Formula  Symmetry  System  Functional  Remark  Result
Al2O3 on InGaZn4O7 (both amorphous)  -  In on Al's site (charge 0; 0.9 Å into the amorphous Al2O3 from the interface; nearest its centre are In at 0.0 Å, O at 2.0 Å and O at 2.0 Å) in a stack  PBEsol on HSE06 geometries  atoms' shifts narrowly missed their lab check; one small model of the interface  defect-induced O 1s core-level binding energy shift (initial-state approximation, single atom at 2.0 Å from the defect centre, 3rd highest in value of 3 groups there) -0.01 eV; initial-state ΔBE(O 1s) due to the defect (single atom, 2nd highest ΔBE of 3 site types 2.0 Å from defect center) 0.05 eV; initial-state O 1s core-level shift (CLS) in binding energy due to the defect for a single atom at 2.0 Å from its centre (highest in value of 3 inequivalent sites there) 0.19 eV; defect-induced initial-state O 1s CLS of a single atom at 2.1 Å from the centre of the defect -0.13 eV; defect-induced initial-state Zn 2p CLS of a single atom at 3.1 Å from the centre of the defect -0.05 eV; defect-induced Al 2p core-level binding energy shift (initial-state approximation, single atom at 3.2 Å from the defect centre, 3rd highest in value of 3 groups there) -0.17 eV
clean Ni(111)  -  reaction NH3 → NH2* + H* (dissociative adsorption), 0.83 nm² cell  r2SCAN+rVV10  this method missed its lab check on barriers  activation energy with respect to the adsorbed reactant 1.28 eV; apparent activation energy (TS relative to the separated reactants) 0.23 eV; barrier for the reverse reaction 1.29 eV
amorphous-phase GeSe  -  reaction Ge-Se + CH3OH → Ge-OCH3 + H-Se of one molecule with one Ge-Se bond, at one 2.58 Å bond picked as typical, with the attacked Ge bonded to 2 Se and 1 Ge, and the leaving Se to 3 Ge at angles of 92° and 93° to the bond  r2SCAN+rVV10  not checked against measurements; a learned potential made the glass; includes a lasting rearrangement of the glass  pre-reactive complex energy relative to the separated reactants (free molecule and empty glass) -0.01 eV
interstitial O near SiO2-covered polar faces of GaN  -  5.1 Å into the GaN from interface 2, the N face, (000-1), of GaN against SiO2, bonded to 4 Ga at charge +2, bonded to 3 Ga at charge -2  HSE06  one site in one model; this method missed its lab check  effective correlation energy U (negative for negative-U behavior), charge state -1 -1.29 eV
B GB diffusion, Σ13 (431)[-111] symmetric tilt boundary in bcc W  -  -  RPBE  the same calculation in r2SCAN missed its lab check  activation energy Q for diffusion parallel to [-111], incl. any defect formation 0.90 eV; activation energy Q for diffusion parallel to [2-57], incl. any defect formation 2.90 eV; activation energy difference relative to bulk diffusion, along the easiest direction -0.67 eV; ΔQ + E_seg for the direction of lowest activation energy, with ΔQ = Qgb − Q_bulk -3.66 eV
Al2O3 on As-terminated In0.5Ga0.5As(001)  -  Al atom (bonded to 4 O at 1.72 to 1.84 Å; bonded to the added O; 1.0 Å into the amorphous Al2O3 from the interface) at an As dangling bond (backed by one Al, one Ga and one In) with O in place of the As (charge 0; 0.7 Å into the In0.5Ga0.5As from the interface) in a stack  r2SCAN ΔSCF on HSE06 geometries  atoms' shifts narrowly missed their lab check; one small model of the interface; the alloy is an ordered stand-in; the frozen core made Al's shifts 12% off in test molecules  Al 2p core-electron binding energy shift (ΔCEBE), zeroed at the interior average of the amorphous Al2O3 film without the defect -1.03 eV
hexagonal La2O3  -  silicon-nitrogen pair (Si_La–N_O), in its lowest form at each charge  HSE06  not checked against measurements  lowest eigenvalue of the elastic dipole tensor in charge state 0 (positive for lattice expansion) -8.9 eV; middle principal value of the elastic dipole tensor Pij at q = 0 (positive = expands the crystal) -8.0 eV; largest principal value of the elastic dipole tensor in charge state 0 (positive for lattice expansion) 3.5 eV
the reaction Ti(N(CH3)2)2(NH2)Cl* → Ti(N(CH3)2)2(NH2)* + Cl* on TiN(100)  -  -  non-spin-polarized r2SCAN+rVV10//rev-vdW-DF2 in VASP  the same calculation in rev-vdW-DF2 missed its lab check; these minima needn't be the lowest  forward reaction barrier relative to the local minimum directly before the TS 0.606 eV; barrier of the reverse reaction from the nearest minimum on the product side of the transition state 0.210 eV
the reaction TiCpCl3* + H* → TiCl3* + CpH* on Si-terminated C54-TiSi2(111) precovered with 13.9 H per nm²  -  1.36 nm² cell  harmonic transition-state theory on optB88-vdW//rev-vdW-DF2  the same calculation in rev-vdW-DF2 missed its lab check on clean surfaces' barriers; the surface itself rearranges; the barrier may be too high, as the path starts above the reactants' lowest state; the layer rearranges into a higher form than its reference, and a lower one may exist; may include a further rebuilding of the surface; only an estimate, as no saddle converged; may be too fast, as any rise to the separated fragments isn't counted; further bonds break past the saddle  log10 of the forward rate constant in site⁻¹ s⁻¹ at 200 °C and unit coverages -32.1; log10 of the forward rate constant in site⁻¹ s⁻¹ at 300 °C and unit coverages -24.3; log10 of the forward rate constant in site⁻¹ s⁻¹ at 400 °C and unit coverages -18.7
(101) surface of α-cristobalite SiO2 bearing 2.4 trimethylsiloxy and 2.4 OH groups per square nanometer  -  C atom (in a molecule with no bond to the surface; bonded to 2 H, N and C) of intact adsorbed (3-aminopropyl)triethoxysilane, coverage 0.61 per nm²  PBEsol ΔSCF on r2SCAN+rVV10 geometries  its lab check passed, but had no case like this; one of several forms of this termination  binding energy Eb of the carbon 1s level with respect to the vacuum level of the surface without adsorbates (calibrated to one measured line) 290.41 eV
extra Co atom in borophosphosilicate glass with 3 B and 2 P per 14 Si  -  charge +1, Fermi level at mid-gap, mean over cells' lowest sites  HSE06 on r2SCAN geometries  not checked against measurements; the glass is a bond-switching model  insertion energy relative to an isolated Co atom -2.63 eV
Cl-covered Ge(110)  -  neutral N atom on Ge's site, 1.36 nm² cell  r2SCAN+rVV10  this method missed its lab check; includes a rearrangement of the surface; includes the strain of a crowded layer; other bonds change too; the dopant has lost some of that site's bonds  segregation energy from the sixth atomic layer to the top atomic layer, negative if favourable -0.77 eV
zinc-blende ZnSe  F-43m  N on Se's site next to a vacancy of Se, charge +1, Cs symmetry, local vibrational mode: the 4th highest of 4, mostly of atoms other than the defect's N  r²SCAN  the structure may be metastable in r2SCAN  mode KE fraction on one Zn (1.91 Å from defect N) 0.22; mode KE fraction on one Zn at 1.97 Å from defect N (higher of 2 values) 0.17; fraction of the mode's kinetic energy on a Zn atom 1.97 Å from the defect's N atom (smaller fraction of 2 such atoms) 0.17; mode KE fraction on one Zn (1.99 Å from defect N) 0.14
clean Mo(110)  -  band of the wag of CH2 bonded to C and three Mo (one mode per cell) at the reacting site before the step Et* → CH2=CH2* + H* (earlier: Et is adsorbed alone), 1.1 nm² cell  GGA-PBEsol  such values missed their lab check in r2SCAN+rVV10  band position (harmonic approximation) 1133 1/cm
freestanding (111)-oriented cubic Fm-3m HfO2 thin film with a thickness of 5 cation layers  -  with 1 HF taken up on each face per 44 Å² cell  r2SCAN+rVV10  not checked against measurements; the film left that phase as it relaxed, and what it became depends on the search  mean d(M–OH) for surface OH bonded to 2 cations 2.23 Å; Bader group charge averaged over surface OH species with 2-fold cation coordination -0.70 e
the product complex of the gas-phase silylation NbH3Cp2 + SiH4 → NbH3(SiH3)Cp + CpH  -  singlet  ωB97X-D3(BJ)  -  d(H–C) for the bond formed by the reaction 1.10 Å; Mayer bond order of the H–C bond formed in the reaction 0.95
cubic AlRu  No. 221  Ar randomly substituted for Ru, 6.1 per 100 lattice sites, or 12% of the Ru sites  GGA-PBEsol  many defects may have changed form on relaxing  smallest nearest-neighbour separation between argon atoms 2.66 Å; shortest Ar–Ru distance 2.43 Å; shortest Ar–Al distance 2.39 Å; smallest nearest-neighbour separation between ruthenium atoms 2.66 Å; shortest Ru–Al distance 2.35 Å; smallest nearest-neighbour separation between aluminum atoms 2.53 Å
the reaction CHCHCHC* → CCHCHC* + H* on Ir(100)  -  -  rev-vdW-DF2  -  d(C–H) at the transition state for the bond being cleaved 1.42 Å; imaginary frequency of the transition state (magnitude, rigid slab) 667 1/cm; net QTAIM charge on the adsorbate in the transition state -0.62 e; ZPE correction to Ea,fwd -0.13 eV
amorphous Ta2O5  -  one triplet O2 molecule, at one cell's lowest site, centred 2.51 Å from the nearest atom of the undisturbed glass, closest contact O to O 2.62 Å  r2SCAN on r2SCAN+rVV10 geometries  not checked against measurements; a learned potential made the glass; the search can miss sites where the gas takes an electron or reacts  incorporation energy E_inc (free-gas reference, negative means bound) 0.28 eV
Si4O5N2 on Si(001)  -  N atom (bonded to 3 Si at 1.74 to 1.82 Å; 3.5 Å from the defect's centre; 1.9 Å into the amorphous Si4O5N2 from the interface) at a Si dangling bond (backed by three Si, a centre of the Pb family) with P in place of the Si (charge 0; 0.9 Å into the Si from the interface) in a stack  PBEsol ΔSCF on HSE06 geometries  atoms' shifts narrowly missed their lab check; one small model of the interface  N 1s binding energy shift with respect to the same atom without the defect 0.08 eV; N 1s chemical shift due to initial-state effects, relative to the same atom in the defect-free system 0.08 eV; contribution of final-state screening to the nitrogen 1s XPS shift compared with the same atom without the defect 0.00 eV
ZrO2 (polar orthorhombic, No. 29) doped with Sc and V on 6.25% and 6.25% of the cation sites respectively  -  stress-free, one quasi-random Zr28Sc2V2O64 cell, lowest unconstrained path found for polarization reversal in 32 formula units  r2SCAN+rVV10  not checked against measurements  barrier height for polarization switching 6.6 meV per formula unit
α-Al2O3  R-3c  Pt on Al's site, net spin 2 μB at charge -1 and 1 μB at charge -2  HISS  one charge is never the lowest (negative U); such values missed their lab check  vertical luminescence energy for conduction-band electron capture, initial defect charge -1 0.76 eV; vertical electron photoionization energy of the defect in charge state -2 4.94 eV; vertical transition energy for radiative hole capture, initial charge state -2 4.50 eV; vertical valence-band-to-defect transition energy, initial charge -1 8.68 eV
BN  F-43m  C on B's site next to O on N's site, charge -1, spin 1/2, about Cs symmetry, nucleus: C with 2 N at 1.43 Å and 1 B at 1.58 Å, part of the defect and with the most spin  DD-PBE0 on HSE06 geometries  -  isotropic ¹³C hyperfine coupling constant 313 MHz; b(¹³C) (where A∥ = a + 2b) 77.6 MHz; site spin magnetisation (Voronoi-cell integration) 0.664 electrons
Ga2O3 with an amorphous structure  -  O atom (bonded to 3 Ga; to 2 Ga without the defect; 3.27 Å from the defect) at an O vacancy holding two H (charge 0; as two H on metals; the missing O was bonded to 3 Ga; nearest metals Ga at 1.6 Å, Ga at 2.0 Å, Ga at 2.1 Å, Ga at 3.0 Å and Ga at 3.6 Å)  LAK on r2SCAN geometries  such values missed their lab check; a learned potential made the glass  electric quadrupole coupling constant C_Q of the O-17 nucleus 4.28 MHz